First-principles data

According to r²SCAN shifted to the HSE06 gap, orthorhombic hafnium(IV) oxide (HfO2) (Pbca) has an onset of direct absorption at 1 per μm of 5.74 eV, a computed onset above band gap of 0.08 eV, an onset of direct absorption at 10 per μm of 6.55 eV, a direct absorption at 589 nm of 0.00 per μm and an efficiency of an ideal solar cell 0.5 μm thick by direct absorption of 0.0 %. At the r²SCAN with spin–orbit coupling level, triclinic C8H14N6S2Zn (P-1) shows a valence spin splitting of 0.00 meV, a valence spin splitting coefficient α of 0.00 eV Å, a conduction spin splitting of 0.00 meV and a conduction spin splitting coefficient α of 0.00 eV Å. At the r2SCAN level, orthorhombic Zr2RhIr (Cmcm) shows a colour CIELAB (L*) of 76, a colour CIELAB (a*) of 1, a colour CIELAB (b*) of 4 and a colour CIELAB (C*) of 5. At the r2SCAN level, tetragonal UTcNi2 (P4/mmm) shows a states at the Fermi level per eV per atom of its element (U 6d) of 0.25, a states at the Fermi level per eV per atom of its element (U 5f) of 0.93, a states at the Fermi level per eV per atom of its element (Tc 4d) of 0.71 and a states at the Fermi level per eV per atom of its element (Ni 3d) of 0.71.